Simulation summary

| compound | space group | functional | remark | energy relative to the C2/m structure [meV/atom] |
|---|---|---|---|---|
| tetragonal AlMo | I41/amd | EAM (force field) | - | 57.99 |
| cubic PSr | Fm-3m | LDA | doubtful: it includes the strain energy of another functional's geometry | 220.9 |
| lonsdaleite (carbon) | P63/mmc | PBEsol | - | -193.0 |
| rhombohedral MgO2Zn | R-3m | SevenNet-0 (machine-learned potential) | - | 3.50 |
| orthorhombic Cu5Rh | Amm2 | AM05 | doubtful: it includes the strain energy of another functional's geometry | 18.15 |
| cubic SbSe2 | Pa-3 | PBEsol+D3(BJ) | doubtful: it includes the strain energy of another functional's geometry | 170.7 |
| YZnIn | P63/mmc | AM05 | doubtful: it includes the strain energy of another functional's geometry | -9.96 |
| orthorhombic PdSi2Zr2 | Immm | LDA | doubtful: it includes the strain energy of another functional's geometry | 9.60 |
| cubic PdSi2 | Fm-3m | LDA | doubtful: it includes the strain energy of another functional's geometry | -16.55 |
| MoP2 | Pa-3 | PBEsol+SOC | doubtful: it includes the strain energy of another functional's geometry | 849.9 |
| rhombohedral CoRh | R-3m | vdW-DF-cx | doubtful: it includes the strain energy of another functional's geometry | 16.42 |
| hexagonal AsSb | P63mc | RPA@r2SCAN | - | 252.1 |
| rhombohedral CoFe | R-3m | mBEEF | doubtful: it includes the strain energy of another functional's geometry | -209.1 |
| tetragonal germanium(IV) oxide | - | rigid-ion Morse (force field) | - | -115.2 |
| cubic Cl2K | Fm-3m | r2SCAN | doubtful: it includes the strain energy of another functional's geometry | 379.9 |
| cubic cobalt monogermanide | F-43m | HSE12s | doubtful: it includes the strain energy of another functional's geometry | 829.1 |